Crystal & Symmetry & Case & Method & 50% thermal conductivity accumulation frequency [cm^-1] & 90% thermal conductivity accumulation frequency [cm^-1] \\
\hline
potassium magnesium antimonide KMgSb & P4/nmm, No. 129 & T = 300 K & r2SCAN+rVV10 & 52 & 104 \\
gallium chromium vanadium selenide GaCrV$_3$Se$_8$ & R3m, No. 160 & T = 300 K & r²SCAN & 40 & 75 \\
strontium cobalt nitride Sr$_2$CoN$_2$ & I4/mmm, No. 139 & T = 600 K & r²SCAN & 84 & 152 \\
gallium phosphide GaP & P4$_2$/mnm, No. 136 & T = 300 K & r²SCAN & 56 & 119 \\
L12 NbRu$_3$ & - & T = 300 K & r²SCAN & 131 & 170 \\
barium tin oxide BaSn$_3$O$_4$ & P$\bar{6}$2c, No. 190 & T = 600 K & r²SCAN & 35 & 143 \\
BaCrSe$_2$F & P2$_1$/m, No. 11 & T = 600 K & r²SCAN & 41 & 128 \\
potassium terbium copper sulfide KTb$_2$CuS$_4$ & Cmcm, No. 63 & T = 300 K & r²SCAN & 46 & 92 \\